Computed values

Ni3B2O6 (#58), temperature: 300
functional: Boltzmann equation in PET-OMat, on a structure that the potential relaxed and DFT didn't
κC/(κP + κC) at room temperature (phonon BTE, ML potential): 3.64 %
four-phonon scattering fraction for heat-carrying phonons at room temperature (BTE, MLIP): 3.9 %
mean free path above which phonons carry half of the heat at room temperature (Boltzmann transport, machine-learned potential): 38.3 nm
κL along a at room temperature (MLIP, BTE): 9.16 W/m·K
κ_lat along the b axis at room temperature from the phonon Boltzmann equation with a machine-learned potential: 9.98 W/m·K
phonon thermal conductivity along the c axis at room temperature from the BTE with an ML potential: 8.96 W/m·K

Cu3GaAl2O6 (#167), temperature: 300
functional: Boltzmann equation in PET-MAD, on a structure that the potential relaxed and DFT didn't
κC/(κP + κC) at room temperature (phonon BTE, ML potential): 2.17 %
four-phonon scattering fraction for heat-carrying phonons at room temperature (BTE, MLIP): 9.1 %
mean free path above which phonons carry half of the heat at room temperature (Boltzmann transport, machine-learned potential): 141.9 nm
κL along a at room temperature (MLIP, BTE): 21.08 W/m·K
κ_lat along the b axis at room temperature from the phonon Boltzmann equation with a machine-learned potential: 21.08 W/m·K
phonon thermal conductivity along the c axis at room temperature from the BTE with an ML potential: 26.62 W/m·K

AgCuZnSiTe4 (#82), temperature: 300
functional: Boltzmann equation in PET-MAD, on a structure that the potential relaxed and DFT didn't
κC/(κP + κC) at room temperature (phonon BTE, ML potential): 1.81 %
four-phonon scattering fraction for heat-carrying phonons at room temperature (BTE, MLIP): 15.0 %
mean free path above which phonons carry half of the heat at room temperature (Boltzmann transport, machine-learned potential): 110.8 nm
κL along a at room temperature (MLIP, BTE): 3.99 W/m·K
κ_lat along the b axis at room temperature from the phonon Boltzmann equation with a machine-learned potential: 3.99 W/m·K
phonon thermal conductivity along the c axis at room temperature from the BTE with an ML potential: 3.36 W/m·K

Cs4Cu2Cd5S8 (#5), temperature: 300
functional: Boltzmann equation in PET-MAD, on a structure that the potential relaxed and DFT didn't
κC/(κP + κC) at room temperature (phonon BTE, ML potential): 39.86 %
four-phonon scattering fraction for heat-carrying phonons at room temperature (BTE, MLIP): 20.4 %
mean free path above which phonons carry half of the heat at room temperature (Boltzmann transport, machine-learned potential): 5.5 nm
κL along a at room temperature (MLIP, BTE): 0.50 W/m·K
κ_lat along the b axis at room temperature from the phonon Boltzmann equation with a machine-learned potential: 0.41 W/m·K
phonon thermal conductivity along the c axis at room temperature from the BTE with an ML potential: 0.37 W/m·K

vanadium pentoxide (#12), temperature: 300
functional: Boltzmann equation in PET-MAD, on a structure that the potential relaxed and DFT didn't
κC/(κP + κC) at room temperature (phonon BTE, ML potential): 7.72 %
four-phonon scattering fraction for heat-carrying phonons at room temperature (BTE, MLIP): 16.9 %
mean free path above which phonons carry half of the heat at room temperature (Boltzmann transport, machine-learned potential): 11.1 nm
κL along a at room temperature (MLIP, BTE): 4.56 W/m·K
κ_lat along the b axis at room temperature from the phonon Boltzmann equation with a machine-learned potential: 7.03 W/m·K
phonon thermal conductivity along the c axis at room temperature from the BTE with an ML potential: 2.02 W/m·K
measured: V2O5 (Pmmn): thermal conductivity = 4.4 W/(m K) (298 K)

CaRh2O4 (#91), temperature: 300
functional: Boltzmann equation in PET-MAD, on a structure that the potential relaxed and DFT didn't
κC/(κP + κC) at room temperature (phonon BTE, ML potential): 2.67 %
four-phonon scattering fraction for heat-carrying phonons at room temperature (BTE, MLIP): 2.7 %
mean free path above which phonons carry half of the heat at room temperature (Boltzmann transport, machine-learned potential): 61.1 nm
κL along a at room temperature (MLIP, BTE): 13.47 W/m·K
κ_lat along the b axis at room temperature from the phonon Boltzmann equation with a machine-learned potential: 13.47 W/m·K
phonon thermal conductivity along the c axis at room temperature from the BTE with an ML potential: 15.80 W/m·K

Pb3Ta4O13 (#160), temperature: 300
functional: Boltzmann equation in PET-MAD, on a structure that the potential relaxed and DFT didn't
κC/(κP + κC) at room temperature (phonon BTE, ML potential): 32.57 %
four-phonon scattering fraction for heat-carrying phonons at room temperature (BTE, MLIP): 10.5 %
mean free path above which phonons carry half of the heat at room temperature (Boltzmann transport, machine-learned potential): 3.0 nm
κL along a at room temperature (MLIP, BTE): 2.07 W/m·K
κ_lat along the b axis at room temperature from the phonon Boltzmann equation with a machine-learned potential: 2.07 W/m·K
phonon thermal conductivity along the c axis at room temperature from the BTE with an ML potential: 2.25 W/m·K

hafnium oxide (#14), temperature: 300, grain: 20
functional: Boltzmann equation in PET-MAD, on a structure that the potential relaxed and DFT didn't
κC/(κP + κC) at room temperature (phonon BTE, ML potential): 3.00 %
four-phonon scattering fraction for heat-carrying phonons at room temperature (BTE, MLIP): 3.0 %
mean free path above which phonons carry half of the heat at room temperature (Boltzmann transport, machine-learned potential): 36.3 nm
κL along a at room temperature (MLIP, BTE): 12.61 W/m·K
κ_lat along the b axis at room temperature from the phonon Boltzmann equation with a machine-learned potential: 13.13 W/m·K
phonon thermal conductivity along the c axis at room temperature from the BTE with an ML potential: 10.95 W/m·K
measured: HfO2 (monoclinic, P21/c): thermal conductivity = 1.14 W/(m K); HfO2 (phase not stated): thermal conductivity = 1.14 W/(m K) (298 to 698 K)

La3BiThO4Te (#99), temperature: 300
functional: Boltzmann equation in PET-MAD, on a structure that the potential relaxed and DFT didn't
κC/(κP + κC) at room temperature (phonon BTE, ML potential): 1.91 %
four-phonon scattering fraction for heat-carrying phonons at room temperature (BTE, MLIP): 11.0 %
mean free path above which phonons carry half of the heat at room temperature (Boltzmann transport, machine-learned potential): 27.7 nm
κL along a at room temperature (MLIP, BTE): 9.15 W/m·K
κ_lat along the b axis at room temperature from the phonon Boltzmann equation with a machine-learned potential: 9.15 W/m·K
phonon thermal conductivity along the c axis at room temperature from the BTE with an ML potential: 1.98 W/m·K

CaCo2O4 (#10), temperature: 300
functional: Boltzmann equation in PET-MAD, on a structure that the potential relaxed and DFT didn't
κC/(κP + κC) at room temperature (phonon BTE, ML potential): 1.00 %
four-phonon scattering fraction for heat-carrying phonons at room temperature (BTE, MLIP): 4.0 %
mean free path above which phonons carry half of the heat at room temperature (Boltzmann transport, machine-learned potential): 23.5 nm
κL along a at room temperature (MLIP, BTE): 25.79 W/m·K
κ_lat along the b axis at room temperature from the phonon Boltzmann equation with a machine-learned potential: 30.67 W/m·K
phonon thermal conductivity along the c axis at room temperature from the BTE with an ML potential: 11.73 W/m·K

HfVO3 (#148), temperature: 300
functional: Boltzmann equation in PET-OMat, on a structure that the potential relaxed and DFT didn't
κC/(κP + κC) at room temperature (phonon BTE, ML potential): 2.00 %
four-phonon scattering fraction for heat-carrying phonons at room temperature (BTE, MLIP): 3.0 %
mean free path above which phonons carry half of the heat at room temperature (Boltzmann transport, machine-learned potential): 92.0 nm
κL along a at room temperature (MLIP, BTE): 10.68 W/m·K
κ_lat along the b axis at room temperature from the phonon Boltzmann equation with a machine-learned potential: 10.68 W/m·K
phonon thermal conductivity along the c axis at room temperature from the BTE with an ML potential: 10.78 W/m·K

RbAlTe2 (#15), temperature: 300
functional: Boltzmann equation in PET-MAD, on a structure that the potential relaxed and DFT didn't
κC/(κP + κC) at room temperature (phonon BTE, ML potential): 42.33 %
four-phonon scattering fraction for heat-carrying phonons at room temperature (BTE, MLIP): 17.5 %
mean free path above which phonons carry half of the heat at room temperature (Boltzmann transport, machine-learned potential): 4.2 nm
κL along a at room temperature (MLIP, BTE): 0.39 W/m·K
κ_lat along the b axis at room temperature from the phonon Boltzmann equation with a machine-learned potential: 0.40 W/m·K
phonon thermal conductivity along the c axis at room temperature from the BTE with an ML potential: 0.22 W/m·K

BeAl2Te4 (#38), temperature: 300
functional: Boltzmann equation in PET-MAD, on a structure that the potential relaxed and DFT didn't
κC/(κP + κC) at room temperature (phonon BTE, ML potential): 1.00 %
four-phonon scattering fraction for heat-carrying phonons at room temperature (BTE, MLIP): 11.0 %
mean free path above which phonons carry half of the heat at room temperature (Boltzmann transport, machine-learned potential): 26.8 nm
κL along a at room temperature (MLIP, BTE): 7.32 W/m·K
κ_lat along the b axis at room temperature from the phonon Boltzmann equation with a machine-learned potential: 3.43 W/m·K
phonon thermal conductivity along the c axis at room temperature from the BTE with an ML potential: 2.23 W/m·K

K2ZnV2O7 (#113), temperature: 300
functional: Boltzmann equation in PET-MAD, on a structure that the potential relaxed and DFT didn't
κC/(κP + κC) at room temperature (phonon BTE, ML potential): 42.43 %
four-phonon scattering fraction for heat-carrying phonons at room temperature (BTE, MLIP): 17.2 %
mean free path above which phonons carry half of the heat at room temperature (Boltzmann transport, machine-learned potential): 5.3 nm
κL along a at room temperature (MLIP, BTE): 1.02 W/m·K
κ_lat along the b axis at room temperature from the phonon Boltzmann equation with a machine-learned potential: 1.02 W/m·K
phonon thermal conductivity along the c axis at room temperature from the BTE with an ML potential: 0.58 W/m·K

Lu211 (#62), temperature: 300
functional: Boltzmann equation in PET-OMat, on a structure that the potential relaxed and DFT didn't
κC/(κP + κC) at room temperature (phonon BTE, ML potential): 15.69 %
four-phonon scattering fraction for heat-carrying phonons at room temperature (BTE, MLIP): 5.8 %
mean free path above which phonons carry half of the heat at room temperature (Boltzmann transport, machine-learned potential): 34.4 nm
κL along a at room temperature (MLIP, BTE): 3.67 W/m·K
κ_lat along the b axis at room temperature from the phonon Boltzmann equation with a machine-learned potential: 3.10 W/m·K
phonon thermal conductivity along the c axis at room temperature from the BTE with an ML potential: 3.27 W/m·K

TiGeO4 (#119), temperature: 300, grain: 20
functional: Boltzmann equation in PET-MAD, on a structure that the potential relaxed and DFT didn't
κC/(κP + κC) at room temperature (phonon BTE, ML potential): 2.14 %
four-phonon scattering fraction for heat-carrying phonons at room temperature (BTE, MLIP): 4.2 %
mean free path above which phonons carry half of the heat at room temperature (Boltzmann transport, machine-learned potential): 38.3 nm
κL along a at room temperature (MLIP, BTE): 19.66 W/m·K
κ_lat along the b axis at room temperature from the phonon Boltzmann equation with a machine-learned potential: 19.66 W/m·K
phonon thermal conductivity along the c axis at room temperature from the BTE with an ML potential: 16.58 W/m·K

silica (#15), temperature: 300
functional: Boltzmann equation in PET-MAD, on a structure that the potential relaxed and DFT didn't
κC/(κP + κC) at room temperature (phonon BTE, ML potential): 9.00 %
four-phonon scattering fraction for heat-carrying phonons at room temperature (BTE, MLIP): 16.0 %
mean free path above which phonons carry half of the heat at room temperature (Boltzmann transport, machine-learned potential): 13.2 nm
κL along a at room temperature (MLIP, BTE): 6.62 W/m·K
κ_lat along the b axis at room temperature from the phonon Boltzmann equation with a machine-learned potential: 5.14 W/m·K
phonon thermal conductivity along the c axis at room temperature from the BTE with an ML potential: 7.71 W/m·K
measured: SiO2 (quartz, P3121): thermal conductivity = 13 W/(m K) (single crystal, along c, approximate value); SiO2 (α-quartz, P3121): thermal conductivity = 6.23 W/(m K) (single crystal, in the basal plane, 323 K)

NaLa6In3Te14 (#143), temperature: 300
functional: Boltzmann equation in PET-MAD, on a structure that the potential relaxed and DFT didn't
κC/(κP + κC) at room temperature (phonon BTE, ML potential): 27.15 %
four-phonon scattering fraction for heat-carrying phonons at room temperature (BTE, MLIP): 5.9 %
mean free path above which phonons carry half of the heat at room temperature (Boltzmann transport, machine-learned potential): 17.4 nm
κL along a at room temperature (MLIP, BTE): 0.50 W/m·K
κ_lat along the b axis at room temperature from the phonon Boltzmann equation with a machine-learned potential: 0.50 W/m·K
phonon thermal conductivity along the c axis at room temperature from the BTE with an ML potential: 0.57 W/m·K

magnesium arsenide (#206), temperature: 300
functional: Boltzmann equation in PET-MAD, on a structure that the potential relaxed and DFT didn't
κC/(κP + κC) at room temperature (phonon BTE, ML potential): 8.97 %
four-phonon scattering fraction for heat-carrying phonons at room temperature (BTE, MLIP): 3.8 %
mean free path above which phonons carry half of the heat at room temperature (Boltzmann transport, machine-learned potential): 82.2 nm
κL along a at room temperature (MLIP, BTE): 4.84 W/m·K
κ_lat along the b axis at room temperature from the phonon Boltzmann equation with a machine-learned potential: 4.84 W/m·K
phonon thermal conductivity along the c axis at room temperature from the BTE with an ML potential: 4.84 W/m·K

BeGa2GeN4 (#82), temperature: 300
functional: Boltzmann equation in PET-MAD, on a structure that the potential relaxed and DFT didn't
κC/(κP + κC) at room temperature (phonon BTE, ML potential): 0.14 %
four-phonon scattering fraction for heat-carrying phonons at room temperature (BTE, MLIP): 1.8 %
mean free path above which phonons carry half of the heat at room temperature (Boltzmann transport, machine-learned potential): 221.3 nm
κL along a at room temperature (MLIP, BTE): 74.48 W/m·K
κ_lat along the b axis at room temperature from the phonon Boltzmann equation with a machine-learned potential: 74.48 W/m·K
phonon thermal conductivity along the c axis at room temperature from the BTE with an ML potential: 67.45 W/m·K

Ca2PtO4 (#55), temperature: 300
functional: Boltzmann equation in PET-MAD, on a structure that the potential relaxed and DFT didn't
κC/(κP + κC) at room temperature (phonon BTE, ML potential): 1.80 %
four-phonon scattering fraction for heat-carrying phonons at room temperature (BTE, MLIP): 7.1 %
mean free path above which phonons carry half of the heat at room temperature (Boltzmann transport, machine-learned potential): 43.1 nm
κL along a at room temperature (MLIP, BTE): 7.79 W/m·K
κ_lat along the b axis at room temperature from the phonon Boltzmann equation with a machine-learned potential: 11.27 W/m·K
phonon thermal conductivity along the c axis at room temperature from the BTE with an ML potential: 29.03 W/m·K

CdAlAsTe (#160), temperature: 300
functional: Boltzmann equation in PET-MAD, on a structure that the potential relaxed and DFT didn't
κC/(κP + κC) at room temperature (phonon BTE, ML potential): 0.52 %
four-phonon scattering fraction for heat-carrying phonons at room temperature (BTE, MLIP): 17.9 %
mean free path above which phonons carry half of the heat at room temperature (Boltzmann transport, machine-learned potential): 54.1 nm
κL along a at room temperature (MLIP, BTE): 11.30 W/m·K
κ_lat along the b axis at room temperature from the phonon Boltzmann equation with a machine-learned potential: 11.30 W/m·K
phonon thermal conductivity along the c axis at room temperature from the BTE with an ML potential: 8.68 W/m·K

HgNiO2 (#166), temperature: 300
functional: Boltzmann equation in PET-OMat, on a structure that the potential relaxed and DFT didn't
κC/(κP + κC) at room temperature (phonon BTE, ML potential): 0.65 %
four-phonon scattering fraction for heat-carrying phonons at room temperature (BTE, MLIP): 7.4 %
mean free path above which phonons carry half of the heat at room temperature (Boltzmann transport, machine-learned potential): 69.1 nm
κL along a at room temperature (MLIP, BTE): 14.03 W/m·K
κ_lat along the b axis at room temperature from the phonon Boltzmann equation with a machine-learned potential: 14.03 W/m·K
phonon thermal conductivity along the c axis at room temperature from the BTE with an ML potential: 28.51 W/m·K

PtGa2O5 (#12), temperature: 300
functional: Boltzmann equation in PET-MAD, on a structure that the potential relaxed and DFT didn't
κC/(κP + κC) at room temperature (phonon BTE, ML potential): 1.71 %
four-phonon scattering fraction for heat-carrying phonons at room temperature (BTE, MLIP): 6.2 %
mean free path above which phonons carry half of the heat at room temperature (Boltzmann transport, machine-learned potential): 51.4 nm
κL along a at room temperature (MLIP, BTE): 5.97 W/m·K
κ_lat along the b axis at room temperature from the phonon Boltzmann equation with a machine-learned potential: 28.57 W/m·K
phonon thermal conductivity along the c axis at room temperature from the BTE with an ML potential: 10.05 W/m·K

Pb2SnO6 (#136), temperature: 300, grain: 50
functional: Boltzmann equation in PET-MAD, on a structure that the potential relaxed and DFT didn't
κC/(κP + κC) at room temperature (phonon BTE, ML potential): 2.55 %
four-phonon scattering fraction for heat-carrying phonons at room temperature (BTE, MLIP): 7.0 %
mean free path above which phonons carry half of the heat at room temperature (Boltzmann transport, machine-learned potential): 47.6 nm
κL along a at room temperature (MLIP, BTE): 13.93 W/m·K
κ_lat along the b axis at room temperature from the phonon Boltzmann equation with a machine-learned potential: 13.93 W/m·K
phonon thermal conductivity along the c axis at room temperature from the BTE with an ML potential: 12.42 W/m·K

MgNiO2 (#141), temperature: 300
functional: Boltzmann equation in PET-OMat, on a structure that the potential relaxed and DFT didn't
κC/(κP + κC) at room temperature (phonon BTE, ML potential): 2.11 %
four-phonon scattering fraction for heat-carrying phonons at room temperature (BTE, MLIP): 6.6 %
mean free path above which phonons carry half of the heat at room temperature (Boltzmann transport, machine-learned potential): 275.7 nm
κL along a at room temperature (MLIP, BTE): 27.35 W/m·K
κ_lat along the b axis at room temperature from the phonon Boltzmann equation with a machine-learned potential: 27.35 W/m·K
phonon thermal conductivity along the c axis at room temperature from the BTE with an ML potential: 25.80 W/m·K

LaOI (P4/nmm), temperature: 300
functional: Boltzmann equation in PET-MAD, on a structure that the potential relaxed and DFT didn't
κC/(κP + κC) at room temperature (phonon BTE, ML potential): 2.00 %
four-phonon scattering fraction for heat-carrying phonons at room temperature (BTE, MLIP): 12.0 %
mean free path above which phonons carry half of the heat at room temperature (Boltzmann transport, machine-learned potential): 14.8 nm
κL along a at room temperature (MLIP, BTE): 5.66 W/m·K
κ_lat along the b axis at room temperature from the phonon Boltzmann equation with a machine-learned potential: 5.66 W/m·K
phonon thermal conductivity along the c axis at room temperature from the BTE with an ML potential: 0.71 W/m·K

defect chalcopyrite CdAl2Te4 (I-4), temperature: 300
functional: Boltzmann equation in PET-MAD, on a structure that the potential relaxed and DFT didn't
κC/(κP + κC) at room temperature (phonon BTE, ML potential): 1.00 %
four-phonon scattering fraction for heat-carrying phonons at room temperature (BTE, MLIP): 9.0 %
mean free path above which phonons carry half of the heat at room temperature (Boltzmann transport, machine-learned potential): 92.6 nm
κL along a at room temperature (MLIP, BTE): 3.61 W/m·K
κ_lat along the b axis at room temperature from the phonon Boltzmann equation with a machine-learned potential: 3.61 W/m·K
phonon thermal conductivity along the c axis at room temperature from the BTE with an ML potential: 4.07 W/m·K

NaGaAlSnAs3 (#160), temperature: 300
functional: Boltzmann equation in PET-MAD, on a structure that the potential relaxed and DFT didn't
κC/(κP + κC) at room temperature (phonon BTE, ML potential): 0.90 %
four-phonon scattering fraction for heat-carrying phonons at room temperature (BTE, MLIP): 11.3 %
mean free path above which phonons carry half of the heat at room temperature (Boltzmann transport, machine-learned potential): 31.5 nm
κL along a at room temperature (MLIP, BTE): 8.75 W/m·K
κ_lat along the b axis at room temperature from the phonon Boltzmann equation with a machine-learned potential: 8.75 W/m·K
phonon thermal conductivity along the c axis at room temperature from the BTE with an ML potential: 1.59 W/m·K

CsCuGeTeSe2 (#103), temperature: 300
functional: Boltzmann equation in PET-MAD, on a structure that the potential relaxed and DFT didn't
κC/(κP + κC) at room temperature (phonon BTE, ML potential): 39.83 %
four-phonon scattering fraction for heat-carrying phonons at room temperature (BTE, MLIP): 12.5 %
mean free path above which phonons carry half of the heat at room temperature (Boltzmann transport, machine-learned potential): 5.4 nm
κL along a at room temperature (MLIP, BTE): 0.30 W/m·K
κ_lat along the b axis at room temperature from the phonon Boltzmann equation with a machine-learned potential: 0.30 W/m·K
phonon thermal conductivity along the c axis at room temperature from the BTE with an ML potential: 0.68 W/m·K

ordered Mg0.8Zn0.2S (#156), temperature: 300, grain: 20
functional: Boltzmann equation in PET-MAD, on a structure that the potential relaxed and DFT didn't
κC/(κP + κC) at room temperature (phonon BTE, ML potential): 15.15 %
four-phonon scattering fraction for heat-carrying phonons at room temperature (BTE, MLIP): 11.1 %
mean free path above which phonons carry half of the heat at room temperature (Boltzmann transport, machine-learned potential): 6.9 nm
κL along a at room temperature (MLIP, BTE): 2.88 W/m·K
κ_lat along the b axis at room temperature from the phonon Boltzmann equation with a machine-learned potential: 2.88 W/m·K
phonon thermal conductivity along the c axis at room temperature from the BTE with an ML potential: 1.71 W/m·K

Hg2Ni3TeO8 (#212), temperature: 300
functional: Boltzmann equation in PET-OMat, on a structure that the potential relaxed and DFT didn't
κC/(κP + κC) at room temperature (phonon BTE, ML potential): 39.11 %
four-phonon scattering fraction for heat-carrying phonons at room temperature (BTE, MLIP): 5.6 %
mean free path above which phonons carry half of the heat at room temperature (Boltzmann transport, machine-learned potential): 12.6 nm
κL along a at room temperature (MLIP, BTE): 1.14 W/m·K
κ_lat along the b axis at room temperature from the phonon Boltzmann equation with a machine-learned potential: 1.14 W/m·K
phonon thermal conductivity along the c axis at room temperature from the BTE with an ML potential: 1.14 W/m·K